Computed values

Calculations on the (201) surface of B₄IrMo₅ [P4/m] with r2SCAN yield a specific surface energy of 2.63 J m⁻².